Simulation summary

Calculations on Y5ZnSb3 (P63/mcm, no. 193) with r2SCAN+rVV10 yield a shear modulus of 42 GPa and an elastic modulus of 105 GPa.
With r2SCAN+rVV10, we obtain for ZnC2O4·2H2O (C2/c, no. 15) a shear modulus of 17 GPa and an elastic modulus of 44 GPa.
With r2SCAN+rVV10, we obtain for SrMg2As2 (P-3m1, no. 164) a shear modulus of 41 GPa and an elastic modulus of 97 GPa.
Calculations on Mn2Pd9Br (P-4m2, no. 115) with r2SCAN meta-GGA yield a shear modulus of 30 GPa and an elastic modulus of 76 GPa.